DFT results

PdCuNiSn2 (P3m1) was studied in rMS-RPBEl, where its mean atomic volume equals 17.3 Å³ per atom.
Within r2SCAN, Mn2B2Si (Cmmm) is found to have a lowest optical-branch frequency at the BZ center (negative for an imaginary mode) of 179.3 cm^-1.
KNaYScS4 (P2/m) was studied in r2SCAN+D3(BJ), where its mean atomic volume equals 22.9 Å³ per atom.
Hf3TaO (Pm-3m) was studied in LDA, where its mean atomic volume equals 16.4 Å³ per atom.
ordered TiSi0.5Ge0.5 (P2/m) was studied in PET-OMAD-S (machine-learned potential) (remark: without LO-TO splitting), where its ω_max(Γ) equals 358 cm^-1.
Within r2SCAN, TlAlCl2F4 (C2/m) (in the unit cell of TlGaCl2F4) is found to have a nearest-neighbor distance averaged over all atoms of 1.995 Å and an average Al-site bond length (4 nearest neighbors) of 1.768 Å.
Within PBEsol, LiNbPtCd (F-43m) is found to have a directionally averaged hole effective mass (harmonic mean) of 0.257 m₀, a G_VRH of 66.37 GPa, an E_VRH of 174.1 GPa, a single-crystal elastic constant C11 of 201.2 GPa and a single-crystal elastic constant C12 of 130.2 GPa.
Rb4AuI3 (Cmmm) (pressurized to 2 GPa) was studied in r2SCAN+D4, where its mean atomic volume equals 42.3 Å³ per atom.
LaZn2Al2 (I4/mmm) was studied in WC, where its calculated band gap equals 0.00 eV.
Within PBEsol, Hf2Zr2CN3 (P4/mmm) is found to have an intrinsic resistivity at 300 K of 12.8 uOhm cm.
Within HSE06, InGaAlN3 (P3m1) (at 5 GPa) is found to have a calculated lowest direct band-gap energy E_dir of 2.050 eV.
Ca3SeSi2C (Cmmm) was studied in SevenNet-l3i5 (machine-learned potential), where its mean atomic volume equals 28.9 Å³ per atom.
PtBr3I (C2/m) was studied in PET-OMAD-S+D3(BJ) (machine-learned potential), where its mean atomic volume equals 25.4 Å³ per atom.
ordered Ta0.5Nb0.5W (F-43m) was studied in vdW-DF, where its density of electronic states g(E) within roughly 0.2 eV on either side of the Fermi level equals 0.732 states/eV per atom.
Within HSEsol, ordered Hf0.5Zr0.5Se5 (Amm2) (remark: doubtful: it includes the strain energy of another functional's geometry) is found to have an alloy formation enthalpy from the Cmcm parent compounds ZrSe5 and HfSe5 of 0.045 meV atom⁻¹.
HfPb2SiO8 (I-4m2) was studied in PBEsol, where its calculated density equals 8.041 g/cm3, its nearest-neighbor distance averaged over all atoms equals 1.890 Å, its lattice parameter a equals 6.895 Å, its unit-cell parameter c equals 6.507 Å and its first-shell ⟨d⟩ at the Pb site equals 2.201 Å.
Within PBEsol+SOC, Sn3S4Se2 (P3m1) is found to have an electron effective mass m* of 0.38 m₀.
Within PBEsol, LaYRuPd (F-43m) (remark: doubtful) is found to have an EPC constant λ of 0.377.
Within LDA, PbSi4C5 (I-4) (remark: doubtful: it includes the strain energy of another functional's geometry) is found to have an E_form of 0.11 eV per atom.
Within r2SCAN+rVV10, LaCuNiGe2 (I-4m2) is found to have an E_form of -0.66 eV per atom.
Within r2SCAN, Fe3GeAl2 (P4/mmm) (remark: doubtful: it relaxed to a cell whose proportions differ from the given one's by over 8%) is found to have a lowest optical-branch frequency at the BZ center (negative for an imaginary mode) of 93.55 cm^-1.
Within r2SCAN, W2PtPd3 (Pmm2) is found to have an E_form of -0.13 eV per atom.
Within PBEsol, Cs2SrSnTe4 (I-42m) (remark: doubtful) is found to have a static dielectric constant of 9.5.
PdPtGeSi (Pmc21) was studied in PBEsol, where its ΘD (elastic) equals 331.3 K.